{"formula": "4H-SiC", "sg": "P6_3mc, #186", "case": "substitutional Ni impurity at the Si site (Ni_{Si}), 4H polytype, charge -1, spin 3/2, on the hexagonal site of Si, about C3v symmetry, nucleus: C with 3 Si at 1.84 to 1.85 Å and 1 Ni at 1.99 Å, 1.99 Å from the atom with the most spin", "xc": "HSE06", "isotropic ¹³C hyperfine coupling a [MHz]": 17.7, "axial ¹³C hyperfine coupling b (A∥ = a + 2b) [MHz]": 5.24, "net spin on the atom (in its Voronoi cell) [electrons]": 0.183, "net s spin on the atom (in its PAW sphere) [electrons]": 0.010, "net p spin on the atom (in its PAW sphere) [electrons]": 0.088}